Calculated properties

r2SCAN+rVV10 run on single layer of SnS-type GeSe, zigzag lattice constant changed by +2%, armchair unchanged, internal coordinates relaxed from a polar input structure (remark: not checked against measurements) finished: lattice parameter in the armchair direction = 4.616 Å, zigzag lattice constant = 3.848 Å, thickness between the outermost atomic planes = 2.58 Å, polar cation displacement along the armchair direction = 0.588 Å, in-plane dipole moment per unit area (2D polarization) = 474 pC/m, effective charge per metal atom averaged over the polar displacement = 4.5 e
DFT-PBEsol run on single layer of SnS-type GeS, zigzag lattice constant changed by -2%, armchair unchanged, internal coordinates relaxed from a polar input structure (remark: not checked against measurements) finished: lattice parameter in the armchair direction = 4.031 Å, zigzag lattice constant = 3.661 Å, thickness between the outermost atomic planes = 2.44 Å, polar cation displacement along the armchair direction = 0.339 Å, in-plane dipole moment per unit area (2D polarization) = 383 pC/m, effective charge per metal atom averaged over the polar displacement = 5.2 e